monoclinic K2Y4Cu4Se9 (C2/m) by DFT (r2SCAN) → magnetic moment per atom 0.00 μB/atom
MgO4H2 (P-1) by DFT (r2SCAN) → volume 8.5 A^3/atom
cubic tantalum dihydride (TaH2) (Fm-3m) by DFT (r2SCAN) → bulk modulus K 209 GPa
trigonal Ba3MnFe2O9 (P-3m1) by DFT (r2SCAN) → formation energy from the elements -2.37 eV/atom
Rb5Mn6F17 (Immm) by r2SCAN+U → formation energy from the elements -2.99 eV/atom
tetragonal La5Ir2Sn (I4/mcm) by DFT-PBE → volume 29.4 A^3/atom
orthorhombic Zn4N2ICl (Pmn21) by DD-RSH-CAM with spin-orbit coupling → computed E_g^dir − E_g (DD-RSH-CAM) 0.08 eV
rhombohedral TaRe2B6 (R-3m), without spin polarization by DFT (r2SCAN) → crystal density 12.27 g/cc, cohesive energy (E_coh) 7.20 eV/atom, electronic DOS g(E_F) 0.19 per eV per atom